{"compound": "Ti6WIr5 intermetallic", "space_group": "Cmmm", "system": "(010) surface plane, t_film = 19.3 Å", "method": "HSE06", "remark": "doubtful: it includes the strain energy of another functional's geometry", "surface energy per unit area [J/m²]": 2.06}
{"compound": "gold cobalt sulfide (AuCoS2)", "space_group": "P6_3/mmc", "system": "(11-20) surface plane, t_film = 5.0 Å", "method": "r2SCAN", "surface energy per unit area [J/m²]": 0.93}
{"compound": "palladium silicide (Pd2Si)", "space_group": "P4/nmm", "system": "(100) surface plane, t_film = 7.4 Å", "method": "SevenNet-l3i5 (machine-learned potential)", "surface energy per unit area [J/m²]": 1.02}
{"compound": "AuCu5Sn6", "space_group": "R-3", "system": "(11-20) surface, 3.6 Å film", "method": "vdW-DF-cx", "remark": "doubtful: it includes the strain energy of another functional's geometry", "surface energy per unit area [J/m²]": 1.01}
{"compound": "potassium cadmium tin sulfide (K2CdSnS4)", "space_group": "C2", "system": "(100) surface plane, t_film = 17.7 Å", "method": "r2SCAN", "surface energy per unit area [J/m²]": 0.28}
{"compound": "calcium zinc arsenide (CaZnAs)", "space_group": "C2/m", "system": "(010) surface plane, t_film = 6.3 Å", "method": "LDA", "remark": "doubtful: it includes the strain energy of another functional's geometry", "surface energy per unit area [J/m²]": 0.82}
{"compound": "TiVGe", "space_group": "Pnma", "system": "(001) surface, 12.0 Å film", "method": "r2SCAN", "surface energy per unit area [J/m²]": 2.48}
{"compound": "magnesium gallium germanide (Mg2GaGe)", "space_group": "P2_1/m", "system": "(010) surface plane, t_film = 4.0 Å", "method": "r2SCAN+SOC", "remark": "doubtful: it includes the strain energy of another functional's geometry", "surface energy per unit area [J/m²]": 0.70}
{"compound": "Al3PAs2", "space_group": "I-4m2", "system": "(100) surface plane, t_film = 7.9 Å", "method": "r2SCAN", "remark": "doubtful: it includes the strain energy of another functional's geometry", "surface energy per unit area [J/m²]": 0.91}
{"compound": "Pb2K2AsSb", "space_group": "P3m1", "system": "(11-20) surface plane, t_film = 8.8 Å", "method": "HISS", "remark": "doubtful: it includes the strain energy of another functional's geometry", "surface energy per unit area [J/m²]": 0.39}
{"compound": "Ga5Al7 intermetallic", "space_group": "C2/m", "system": "(100) surface plane, t_film = 19.7 Å", "method": "HSE06", "remark": "doubtful: it includes the strain energy of another functional's geometry", "surface energy per unit area [J/m²]": 0.67}
{"compound": "potassium zirconium fluoride (KZrF5)", "space_group": "Immm", "system": "(100) surface plane, t_film = 10.4 Å", "method": "HSE06", "surface energy per unit area [J/m²]": 0.30}
{"compound": "BaSr2Zn intermetallic", "space_group": "P4mm", "system": "(110) surface plane, t_film = 11.4 Å", "method": "PBEsol", "surface energy per unit area [J/m²]": 0.45}
{"compound": "Al2Ga3P4Sb", "space_group": "R3m", "system": "(11-20) surface plane, t_film = 3.9 Å", "method": "SCAN+rVV10", "remark": "doubtful: it includes the strain energy of another functional's geometry", "surface energy per unit area [J/m²]": 0.72}
{"compound": "scandium molybdenum nitride (Sc5MoN6)", "space_group": "C2/m", "system": "(010) surface plane, t_film = 4.7 Å", "method": "r2SCAN+SOC", "remark": "doubtful: it includes the strain energy of another functional's geometry", "surface energy per unit area [J/m²]": 2.94}
{"compound": "GeSe", "space_group": "Imm2", "system": "(100) surface, 11.3 Å film", "method": "LDA", "remark": "doubtful: it includes the strain energy of another functional's geometry", "surface energy per unit area [J/m²]": 0.47}
{"compound": "VRh", "space_group": "P4/mmm", "system": "(101) surface, 10.8 Å film", "method": "rev-vdW-DF2", "remark": "doubtful: it includes the strain energy of another functional's geometry", "surface energy per unit area [J/m²]": 2.52}
{"compound": "Ca3Y", "space_group": "P4/nmm", "system": "(110) surface, 8.0 Å film", "method": "WC", "remark": "doubtful: it includes the strain energy of another functional's geometry", "surface energy per unit area [J/m²]": 0.77}
{"compound": "La5AuSn2 intermetallic", "space_group": "Pbam", "system": "(010) surface plane, t_film = 12.8 Å", "method": "r2SCAN+SOC", "remark": "doubtful: it includes the strain energy of another functional's geometry", "surface energy per unit area [J/m²]": 0.90}
{"compound": "Fe2PtPdNi2 intermetallic", "space_group": "P4/mmm", "system": "(101) surface plane, t_film = 10.2 Å", "method": "r2SCAN+rVV10", "remark": "doubtful: it includes the strain energy of another functional's geometry", "surface energy per unit area [J/m²]": 2.36}
{"compound": "barium calcium selenide (BaCa3Se4)", "space_group": "P4/mmm", "system": "(110) surface plane, t_film = 15.3 Å", "method": "MACE-MPA-0 (machine-learned potential)", "surface energy per unit area [J/m²]": 0.24}
{"compound": "YbAu3 intermetallic", "space_group": "Pmmn", "system": "(100) surface plane, t_film = 7.4 Å", "method": "r2SCAN", "surface energy per unit area [J/m²]": 0.88}
{"compound": "lanthanum chromium oxide (La2CrO6)", "space_group": "C2/c", "system": "(001) surface plane, t_film = 8.0 Å", "method": "BEEF-vdW", "remark": "doubtful: it includes the strain energy of another functional's geometry", "surface energy per unit area [J/m²]": 0.60}
{"compound": "Y3ZnGa2 intermetallic", "space_group": "P-3m1", "system": "(10-10) surface plane, t_film = 12.9 Å", "method": "LDA", "remark": "doubtful: it includes the strain energy of another functional's geometry", "surface energy per unit area [J/m²]": 1.39}
{"compound": "tantalum molybdenum silicide (TaMoSi)", "space_group": "Pnma", "system": "(100) surface plane, t_film = 6.8 Å", "method": "PET-MAD-S 1.6 (machine-learned potential)", "surface energy per unit area [J/m²]": 3.30}
{"compound": "TiNb2Ru3 intermetallic", "space_group": "P4/mmm", "system": "(110) surface plane, t_film = 10.7 Å", "method": "r2SCAN", "surface energy per unit area [J/m²]": 2.37}
{"compound": "Pt8Ag", "space_group": "P-31m", "system": "(0001) surface, 13.6 Å film", "method": "PET-OMAD-S (machine-learned potential)", "surface energy per unit area [J/m²]": 1.56}
{"compound": "NiTe", "space_group": "R3m", "system": "(11-20) surface, 10.3 Å film", "method": "PBEsol", "surface energy per unit area [J/m²]": 0.66}
{"compound": "strontium magnesium antimonide (Sr2MgSb2)", "space_group": "Cmc2_1", "system": "(100) surface plane, t_film = 4.7 Å", "method": "r2SCAN", "surface energy per unit area [J/m²]": 0.72}
{"compound": "Sc2Co2Zn intermetallic", "space_group": "Immm", "system": "(100) surface plane, t_film = 11.8 Å", "method": "r2SCAN", "surface energy per unit area [J/m²]": 1.80}
{"compound": "scandium ruthenium phosphide (Sc6RuP2)", "space_group": "P-62m", "system": "(10-10) surface plane, t_film = 12.4 Å", "method": "LDA", "remark": "doubtful: it includes the strain energy of another functional's geometry", "surface energy per unit area [J/m²]": 1.25}
{"compound": "barium manganese germanide (BaMn2Ge2)", "space_group": "I4/mmm", "system": "(100) surface plane, t_film = 4.0 Å", "method": "PBEsol+SOC", "surface energy per unit area [J/m²]": 1.24}